First-principles data

Crystal, Case, Theory, Largest C-Fe-N angle [degrees]
gaseous Fe(CO)4(NH3)⁺, "doublet, cation of: amminetetracarbonyliron", ωB97X-D3(BJ), 164